1. Ba$_8$La$_{15}$O$_{32}$Sc (10-11) [R-3m]: DFT (r2SCAN) ionization energy 4.0 eV
2. columbite-type O$_6$V$_2$Zn (010): r2SCAN+rVV10 ionization energy 8.5 eV